Simulation summary

compound, case, theory, remark, result
reaction [WF5(OH)] + HF ⇌ [WF6(H2O)] in aqueous solution, -, LC-ωPBE-D3(BJ)/SMD//B3LYP-D4 with no outer waters, "not checked against measurements, and ωB97M-V/SMD's mean absolute error on binding constants is 8.1 log units", log_10 K (25 °C) -5.6
ligand exchange [Pt(OH)4(H2O)2] + Cl⁻ + H⁺ ⇌ [PtCl(OH)3(H2O)2] + H2O in water, -, LC-ωPBE-D3(BJ)/SMD//B3LYP-D4 with no outer waters and a literature proton hydration energy, "not checked against measurements, and ωB97M-V/SMD's mean absolute error on binding constants is 8.1 log units", log_10 K (25 °C) 15.7
[Zr(OH)2(H2O)6]²⁺ + C6H8O7 = [Zr(C6H6O7)(H2O)5]²⁺ + 3 H2O (aqueous), "ligand, in any protonation state: citrate", ωB97M-V/SMD//B3LYP-D4 with 12 explicit outer waters, "not checked against measurements, and ωB97M-V/SMD's mean absolute error on binding constants is 1.8 log units", log_10 K (25 °C) 6.0; standard reaction Gibbs energy at 25 °C -34.4 kJ mol⁻¹
reaction [RuO(HO2)(O2)(OH)(H2O)2] + H2O2 ⇌ [RuO(HO2)2(O2)(H2O)] + 2 H2O in aqueous solution, "ligand, in any protonation state: peroxide", ωB97M-V/SMD//B3LYP-D4 with 12 explicit outer waters, "not checked against measurements, and ωB97M-V/SMD's mean absolute error on binding constants is 1.8 log units; a ligand is largely a radical, so the oxidation state is only formal; a structure keeps a stray imaginary mode", log_10 K (25 °C) 2.1; standard reaction Gibbs energy at 25 °C -11.7 kJ mol⁻¹
"substitution step from [VOF4(H2O)]⁻ to [VF5(OH)]⁻ in water (HF consumed, H2O released)", -, ωB97M-V/SMD//B3LYP-D4 with no outer waters, "not checked against measurements, and ωB97M-V/SMD's mean absolute error on binding constants is 8.1 log units", log_10 K (25 °C) -17.1; standard reaction Gibbs energy at 25 °C 97.6 kJ mol⁻¹
ligand exchange [Ge(OH)4] + Cl⁻ + H⁺ ⇌ [GeCl(OH)3] + H2O in water, -, ωB97M-V/SMD//B3LYP-D4 with 12 explicit outer waters plus a DLPNO-CCSD(T) correction found without them, "not checked against measurements, and ωB97M-V/SMD's mean absolute error on binding constants is 1.8 log units", log_10 K (25 °C) -1.7
reaction of [Ti(OH)4(H2O)2] with C7H6O2 in water to give [Ti(C7H5O2)(OH)3(H2O)2] and H2O, "ligand, in any protonation state: benzoate", ωB97M-V/C-PCM//B3LYP-D4 with no outer waters, "not checked against measurements, and ωB97M-V/SMD's mean absolute error on binding constants is 8.1 log units", log_10 K (25 °C) 5.0
ligand exchange [ZrCl2(OH)2(H2O)2] + Cl⁻ + H⁺ ⇌ [ZrCl3(OH)(H2O)2] + H2O in water, -, ωB97M-V/C-PCM//B3LYP-D4 with no outer waters and a literature proton hydration energy, "not checked against measurements, and ωB97M-V/SMD's mean absolute error on binding constants is 8.1 log units", log_10 K (25 °C) -0.2
the aqueous equilibrium [WO2(OH)2(H2O)2] + C6H6O2 ⇌ [WO(C6H4O2)(OH)2(H2O)] + 2 H2O, "ligand, in any protonation state: catecholate", r2SCAN-D4/SMD//B3LYP-D4 with 12 explicit outer waters, "not checked against measurements, and ωB97M-V/SMD's mean absolute error on binding constants is 1.8 log units", log_10 K (25 °C) 4.9
the aqueous equilibrium [HfF3(OH)(H2O)2] + HF ⇌ [HfF4(H2O)2] + H2O, -, ωB97M-V/SMD//B3LYP-D4 with 12 explicit outer waters plus a DLPNO-CCSD(T) correction found without them, "not checked against measurements, and ωB97M-V/SMD's mean absolute error on binding constants is 1.8 log units", log_10 K (25 °C) 4.4
the aqueous equilibrium [WO2(OH)2(H2O)2] + C2H4O3 ⇌ [WO(C2H2O3)(OH)2(H2O)] + 2 H2O, "ligand, in any protonation state: glycolate", r2SCAN-D4/SMD//B3LYP-D4 with 12 explicit outer waters, "not checked against measurements, and ωB97M-V/SMD's mean absolute error on binding constants is 1.8 log units", log_10 K (25 °C) 7.2
reaction [Sn(OH)4(H2O)2] + C2H2O4 ⇌ [Sn(C2O4)(OH)2(H2O)2] + 2 H2O in aqueous solution, "ligand, in any protonation state: oxalate", r2SCAN-D4/SMD//B3LYP-D4 with 12 explicit outer waters, "not checked against measurements, and ωB97M-V/SMD's mean absolute error on binding constants is 1.8 log units", log_10 K (25 °C) 6.0
formation of [GeF6]²⁻ from [GeF5(OH)]²⁻ and HF in aqueous solution with release of H2O, -, ωB97M-V/C-PCM//B3LYP-D4 with no outer waters, "not checked against measurements, and ωB97M-V/SMD's mean absolute error on binding constants is 8.1 log units", log_10 K (25 °C) 9.0
reaction of [TaO(OH)3(H2O)2] with C6H6O in water to give [Ta(C6H5O)(OH)4(H2O)] and H2O, "ligand, in any protonation state: phenolate", DLPNO-CCSD(T)/CBS//B3LYP-D4 plus ωB97M-V/SMD solvation with no outer waters, "not checked against measurements, and ωB97M-V/SMD's mean absolute error on binding constants is 8.1 log units", log_10 K (25 °C) -1.8
the aqueous equilibrium [TaO(OH)3(H2O)2] + HF ⇌ [TaF(OH)4(H2O)] + H2O, -, DLPNO-CCSD(T)/CBS//B3LYP-D4 plus ωB97M-V/SMD solvation with no outer waters, "not checked against measurements, and ωB97M-V/SMD's mean absolute error on binding constants is 8.1 log units", log_10 K (25 °C) 6.2
"substitution step from [TeO(OH)5]⁻ to [TeO(C2H4NO2)(OH)4]⁻ in water (C2H5NO2 consumed, H2O released)", "ligand, in any protonation state: glycinate", PBE0-D3(BJ)/SMD//B3LYP-D4 with 12 explicit outer waters, "not checked against measurements, and ωB97M-V/SMD's mean absolute error on binding constants is 1.8 log units", log_10 K (25 °C) -4.8
"formation of [Zr(C2F3O2)(OH)3(H2O)2] from [Zr(OH)4(H2O)2], C2F3O2⁻ and H⁺ in aqueous solution with release of H2O", "ligand, in any protonation state: trifluoroacetate", LC-ωPBE-D3(BJ)/SMD//B3LYP-D4 with no outer waters and a literature proton hydration energy, "not checked against measurements, and ωB97M-V/SMD's mean absolute error on binding constants is 8.1 log units", log_10 K (25 °C) 8.5
reaction of [MoO2(OH)2(H2O)] with C2H2O4 in water to give [MoO2(C2O4)(H2O)2] and H2O, "ligand, in any protonation state: oxalate", PBE0-D3(BJ)/SMD//B3LYP-D4 with no outer waters, "not checked against measurements, and ωB97M-V/SMD's mean absolute error on binding constants is 8.1 log units", log_10 K (25 °C) 0.5
the aqueous equilibrium [Si(OH)4] + C4H6O5 ⇌ [Si(C4H4O5)(OH)2(H2O)] + H2O, "ligand, in any protonation state: L-malate", ωB97M-V/SMD//B3LYP-D4 with no outer waters, "not checked against measurements, and ωB97M-V/SMD's mean absolute error on binding constants is 8.1 log units", log_10 K (25 °C) -4.3; standard reaction Gibbs energy at 25 °C 24.3 kJ mol⁻¹
the aqueous equilibrium [SbF(OH)2(H2O)] + HF ⇌ [SbF2(OH)(H2O)2], -, PBE0-D3(BJ)/SMD//B3LYP-D4 with no outer waters, "not checked against measurements, and ωB97M-V/SMD's mean absolute error on binding constants is 8.1 log units", log_10 K (25 °C) 3.9
reaction [Zr(HPO4)(OH)2(H2O)3] + H3PO4 ⇌ [Zr(HPO4)(H2PO4)(OH)(H2O)4] in aqueous solution, "ligand, in any protonation state: phosphate", ωB97M-V/C-PCM//B3LYP-D4 with no outer waters, "not checked against measurements, and ωB97M-V/SMD's mean absolute error on binding constants is 8.1 log units", log_10 K (25 °C) 6.4
aqueous equilibrium [TeO(OH)5]⁻ + C6H6O2 ⇌ [TeO(C6H4O2)(OH)3]⁻ + 2 H2O, "ligand, in any protonation state: catecholate", PBE0-D3(BJ)/SMD//B3LYP-D4 with no outer waters, "not checked against measurements, and ωB97M-V/SMD's mean absolute error on binding constants is 8.1 log units", log_10 K (25 °C) 5.5
the aqueous equilibrium [TaO(OH)3(H2O)2] + C5H8O2 ⇌ [Ta(C5H7O2)(OH)4] + 2 H2O, "ligand, in any protonation state: acetylacetonate", PBE0-D3(BJ)/SMD//B3LYP-D4 with no outer waters, "not checked against measurements, and ωB97M-V/SMD's mean absolute error on binding constants is 8.1 log units", log_10 K (25 °C) 9.7
reaction of [Ge(OH)4] with C3H4O4 in water to give [Ge(C3H3O4)(OH)3] and H2O, "ligand, in any protonation state: malonate", LC-ωPBE-D3(BJ)/SMD//B3LYP-D4 with no outer waters, "not checked against measurements, and ωB97M-V/SMD's mean absolute error on binding constants is 8.1 log units", log_10 K (25 °C) -2.5